Calculated properties

* NbTa₃Hf₃C₇ [P1]: LDA density of states within about 0.4 eV of the Fermi energy 0.278 states/eV per atom
* ZrTiN2 [P4mm], C substituting for N (site 1 of 8), 12.5% C: r2SCAN+D3(BJ)-ATM density of states within about 0.4 eV of the Fermi energy 0.393 states/eV per atom
* YRh3Cu2 [P6/mmm], neutral O interstitial, 36-atom cell: PBEsol density of states within about 0.4 eV of the Fermi energy 0.919 states/eV per atom
* InNi₃ [P6₃/mmc], substitutional vanadium on the In site, substituted fraction x = 1/6: PBEsol (remark: doubtful: the average over energy may be far from the value at the Fermi level itself, and can even change the other way) density of states within about 0.4 eV of the Fermi energy 1.181 states/eV per atom
* La₄Sb₃O₄ [C2]: BLYP density of states within about 0.4 eV of the Fermi energy 0.183 states/eV per atom
* V₂NbTa₂N₅ [P3m1]: r2SCAN+SOC density of states within about 0.4 eV of the Fermi energy 0.111 states/eV per atom
* MoZr₅ [P4/mmm], Ta_Zr (next to 4 Mo and 9 Zr), substituted fraction x = 1/20: HSE03 density of states within about 0.4 eV of the Fermi energy 1.229 states/eV per atom
* paramontroseite VO2 [Pnma], Y substituting for V, 1 in 8: PBEsol density of states within about 0.4 eV of the Fermi energy 0.477 states/eV per atom, spin polarization around the Fermi energy 80.17 %, cell spin magnetic moment 6 Bohr magnetons, maximum spin magnetic moment on a single atom 0.837 Bohr magnetons
* AuAgSn4 [C2/m], Ge substituting for Sn, 1 in 16: HSE06 density of states within about 0.4 eV of the Fermi energy 0.364 states/eV per atom
* Pd₉SrBa₂ [C2/m], neutral Baᵢ, 36 atoms/cell: PBEsol density of states within about 0.4 eV of the Fermi energy 0.576 states/eV per atom
* WV₃Zr₂ [R-3m], neutral vanadium on the W site, 24 atoms/cell: rVV10 density of states within about 0.4 eV of the Fermi energy 1.558 states/eV per atom
* La6As2SbP3 [C2/m]: r2SCAN density of states within about 0.4 eV of the Fermi energy 0.114 states/eV per atom